attack of F⁻ in water that cleaves the Si–N bond at the SiH-NH corner of a Si4(NH)6 cage (a model of silicon nitride with the other corners H-capped), 3 further explicit waters, etchant at 1 mol/L, associative path
functional: PBE0-D3(BJ)/SMD//B3LYP-D4
remark: this method missed its lab check; in ωB97M-V/SMD it lies below a neighboring minimum, so is no barrier from that side
Gibbs free energy of TS3 (Si-N bond cleavage) relative to the separated reactants at 25 °C: 30.6 kJ/mol

the gas-phase reaction Al(Me-amd)3 → Al(Me-amd)2 + Me-amd, Me-amd: N,N'-dimethylacetamidinato
functional: a collision-limit estimate on r2SCAN-D4//PBE0-D3(BJ)
remark: not checked against measurements
upper limit of log10 k∞ (k∞ in s⁻¹) at 200 °C: -27.2
upper limit of log10 k∞ (k∞ in s⁻¹) at 300 °C: -18.8
upper limit of log10 k∞ (k∞ in s⁻¹) at 400 °C: -13.0

CH3Cl/Ru(0001) adsorption system
functional: rev-vdW-DF2
zero-point energy change on adsorption (ΔZPE): 0.02 eV
Bader charge on the adsorbate (net): 0.03 e
ΔΦ_ads at an area of 1.02 nm² per adsorbate: -0.82 eV
highest harmonic vibrational frequency of the adsorbate: 3080 cm^-1

free-standing defect-free H-phase WSe2 monolayer with one Ir adatom, at 6% biaxial tensile strain
functional: r2SCAN+rVV10
remark: this method missed its lab check
−ΔE_ads at the most stable site, relative to the free atom: 5.78 eV
energy at the top of the pass-through barrier, relative to the atom far from the sheet: -4.13 eV
most favorable site energy measured from bulk iridium: 1.80 eV
transition-state energy of through-layer migration, bulk iridium as reference: 3.46 eV

bare W(110), reaction C6H6N* + H2O → aniline + OH* at a full inhibitor layer of aniline (bound by aniline → C6H6N* + ½ H2; 2.0 per nm²), 1.48 nm² cell
functional: optB88-vdW//r2SCAN+rVV10
remark: r2SCAN+rVV10 missed its lab check on layers' densities and losses; a higher saddle may lie on the way; the saddle covers only part of the step; the top comes before the co-reactant splits
apparent barrier (transition state vs. separated reactants): -0.17 eV

gas-phase dissociative electron attachment e⁻ + Ga(OMe)2 → Ga(OMe) + OCH3⁻
functional: CCSD(T)//ωB97X-D3(BJ)
remark: not checked against measurements
thermochemical onset at 0 K: 0.01 eV

Ti–N bond scission in Ti(OH)3-NH2 (oxidized Ti nitride surface cluster) by aqueous HF in the presence of H3O⁺, 3 further explicit waters, etchant at 1 mol/L, its parts already together, a path on which the metal first binds the new group
functional: r2SCAN-D4/SMD//B3LYP-D4
remark: this method missed its lab check; the metal has fewer neighbors than in many solids, so may react far more easily than its film; the metal may hold too few waters; ωB97M-V's barriers on metals are below measured ones
Δ‡G at 25 °C (greatest increase from the reactants or any preceding local minimum): 39.9 kJ/mol
log10 of the Eyring rate constant per bond (s⁻¹) at 25 °C and 1 M preassociated etchant: 5.8

gas-phase protolysis WOCl4 + (CH3)3CNH2 → WO((CH3)3CNH)Cl3 + HCl
functional: transition-state theory with Eckart tunneling on PBE0-D3(BJ)//ωB97X-D3(BJ)
remark: the same calculation in ωB97M-V missed its lab check on rates
log₁₀ of the rate coefficient in cm³ molecule⁻¹ s⁻¹ at 100 °C in the high-pressure limit: -18.3
log₁₀ of the rate coefficient in cm³ molecule⁻¹ s⁻¹ at 200 °C in the high-pressure limit: -17.7
log₁₀ of the rate coefficient in cm³ molecule⁻¹ s⁻¹ at 300 °C in the high-pressure limit: -17.3
log₁₀ of the rate coefficient in cm³ molecule⁻¹ s⁻¹ at 400 °C in the high-pressure limit: -16.9

Hg3Tl (Pm-3m), r2SCAN structure
functional: r2SCAN + SOC
⟨v_F⟩: 12.6 ×10⁵ m/s

hydroxylated α-Al2O3 substrate, (0001) face, bridging OH site density 15.3 nm⁻², reaction O-HfCl3* + H2O → O-HfCl2(OH)* + HCl (co-reactant's ligand exchange; following O-H* + HfCl4 → O-HfCl3* + HCl; the grafted Hf is bonded to one O and two OH of the surface), 1.37 nm² cell
functional: transition-state theory on RPBE//r2SCAN+rVV10
remark: r2SCAN+rVV10 missed its lab check on barriers; the products lie above the transition state
decadic logarithm of the rate per available site in 1/s, from the gas phase over the barrier, at 1 Torr and 100 °C: 0.0
decadic logarithm of the rate per available site in 1/s, from the gas phase over the barrier, at 1 Torr and 200 °C: 0.7
decadic logarithm of the rate per available site in 1/s, from the gas phase over the barrier, at 1 Torr and 300 °C: 1.1
decadic logarithm of the rate per available site in 1/s, from the gas phase over the barrier, at 1 Torr and 400 °C: 1.5
log10 k (s⁻¹) for barrier crossing from the adsorbed state, 100 °C: 6.8
log10 k (s⁻¹) for barrier crossing from the adsorbed state, 200 °C: 8.2

gaseous SeH(SiMe3), name: hydrido(trimethylsilyl)selenium
functional: ωB97M-V without VV10//ωB97X-D3(BJ)
permanent electric dipole moment: 1.85 D

amorphous 10:1:1 indium-gallium-zinc oxide, In atom (bonded to 5 O at 2.07 to 2.28 Å), defect-free, quenched sample 2
functional: LAK on r2SCAN geometries
remark: such values missed their lab check, which had only other elements; a learned potential made the glass
nuclear quadrupole interaction constant C_Q(¹¹⁵In): 130 MHz

Si(001)-(2×1)-H surface, neutral Ge atom on Si's site, 2.36 nm² cell
functional: r2SCAN+rVV10
remark: this method missed its lab check
ΔE(9→top), negative when favorable: 0.09 eV
ΔE_seg (L9 → L2), <0 favourable: -0.02 eV
E(layer 3, between dimer rows) − E(layer 9): -0.03 eV
E(layer 3, under a dimer row) − E(layer 9): 0.02 eV
layer-9-to-layer-4 segregation energy, inter-row position, negative values favour segregation: -0.04 eV
segregation energy to the 4th atomic layer from the 9th, under a dimer row (negative = energetically favored): 0.03 eV

initially bare Cu(110), after adsorbing 11.2 S per nm², reaction 1/2 S2(g) → S(surface), 0.72 nm² cell
functional: rev-vdW-DF2//r2SCAN+rVV10
remark: r2SCAN+rVV10 missed its lab check; a rebuilt layer, which a real surface needn't reach
avg. reaction energy, zero to current coverage: -1.75 eV
interval-averaged reaction energy (coverage from 8.4/nm² to the current coverage): -0.91 eV

Si(100)-(2×1), with one Cl on each dimer atom, one impact of a neutral 15 eV Ar atom, incident along the normal, aimed at a point 0.1 Å from the highest Si atom, on a line that passes 0.75 Å from Cl 1.9 Å above the top and 0.10 Å from Si at the top, slab at 0 K, depths below the host's highest atom, negative above it
functional: r2SCAN molecular dynamics
remark: one trajectory, not a mean
potential energy gained by the system at time 477.9 fs: 7.22 eV

the reaction NH2* + O* → NH* + OH* on Al/Co-terminated CoAl(110)
functional: r2SCAN+rVV10//rev-vdW-DF2
remark: not checked against measurements; the slab's lower magnetic state isn't used
reaction energy for separately adsorbed reactants and products: -0.05 eV

amorphous Si3N4 with surface densities of 4.3 NH2 and 4.3 NH per nm², reaction N-H* + TiI4 → N-TiI3* + HI, 1.16 nm² cell, gas at 10 Pa
functional: transition-state theory on HSE06-D3(BJ)//r2SCAN+rVV10
remark: r2SCAN+rVV10 missed its lab check on sticking probabilities; its edge-sharing tetrahedra may be unusually reactive; one patch of a glass that a learned potential made; other bonds change too; the adsorbed by-product has given its proton to another atom; the slab has a lower form
log10 of the reverse rate constant in s⁻¹ at 250 °C: 4.6

AlN(0001) with θ(NH2) = 0.75 and θ(NH3) = 0.25 per top-layer Al atom, reaction N-H* + Mo(NtBu)2(NMe2)2 → N-Mo(NtBu)2(NMe2)* + HNMe2 (Mo(NtBu)2(NMe2)2 = bis(tert-butylimido)bis(dimethylamido)molybdenum), 1.00 nm² cell
functional: rev-vdW-DF2//r2SCAN+rVV10
remark: r2SCAN+rVV10 missed its lab check on barriers; a lower path may exist; the polar slab has an unscreened field
apparent barrier (transition state vs. separated reactants): 0.48 eV

RuAl (CsCl prototype), Σ5 (310)[001] symmetric tilt GB, Ni on Ru site, substituting on the most compressed Ru site, one solute atom per 0.84 nm²
functional: r²SCAN
remark: not checked against measurements
ΔE_seg from a substitutional site in bulk RuAl (negative = attractive): 0.31 eV

CH2CHCHCCCH2(ads) → CH2CCCHCHCH(ads) + H(ads) on IrAl(110) with mixed Al/Ir termination
functional: harmonic transition-state theory on optB88-vdW//rev-vdW-DF2
remark: the same calculation in rev-vdW-DF2 missed its lab check on barriers
log₁₀ of the forward rate constant k_f (s⁻¹) at 200 °C: 6.4
log₁₀ of the forward rate constant k_f (s⁻¹) at 300 °C: 7.6
log₁₀ of the forward rate constant k_f (s⁻¹) at 400 °C: 8.5
log10 of the reverse reaction rate per site in s⁻¹ at unit coverages and 300 °C: 5.2
log10 of the reaction probability per gas-surface collision at 300 °C: 0.0

gas-phase dipolar dissociation e⁻ + Co(O2CH) → Co⁺ + O2CH⁻ + e⁻
functional: PBE0-D3(BJ)//ωB97X-D3(BJ)
remark: not checked against measurements; the double hybrid and the other functionals disagree
thermochemical onset at 0 K: 8.03 eV

vacuum-separated Hf0.5Zr0.5O2 (011) slab containing 12 cation planes and constructed from the non-centrosymmetric orthorhombic structure (space group Pca2_1), polar axis c, Hf and Zr in alternate planes, with 1 × (OH⁻ added on the positive face and H⁺ added on the negative face) per 37 Å² cell
functional: r2SCAN+rVV10
remark: not checked against measurements
cation interlayer distance d_7,8, counted from the positive polar face: 1.769 angstrom
cation interlayer distance d_8,9, counted from the positive polar face: 1.809 angstrom
cation interlayer distance d_9,10, counted from the positive polar face: 1.753 angstrom
cation interlayer distance d_10,11, counted from the positive polar face: 1.869 angstrom
cation interlayer distance d_11,12, counted from the positive polar face: 1.612 angstrom

hexagonal GaN, interstitial hydrogen complexed with a lithium atom occupying a gallium lattice site (H_i–Li_Ga), net spin 1 μB at charge 0 and 0 μB at charge -1
functional: HISS
remark: such values missed their lab check
structural relaxation energy of the q = 0 state from the atomic positions of the q = -1 state: 0.75 eV
Huang–Rhys factor for lattice relaxation after the charge-state change -1 → 0, evaluated in charge state 0: 18
ħΩ (charge 0, 0/-1 configuration coordinate): 37 meV
structural relaxation energy of the q = -1 state from the atomic positions of the q = 0 state: 0.85 eV
Huang–Rhys factor for lattice relaxation after the charge-state change 0 → -1, evaluated in charge state -1: 19
ħΩ (charge -1, 0/-1 configuration coordinate): 41 meV

gas-phase dissociation ZnMe(NiPr2) → Zn(NiPr2) + CH3
functional: ωB97M-V//ωB97X-D3(BJ)
remark: not checked against measurements
BDE(0 K): 3.31 eV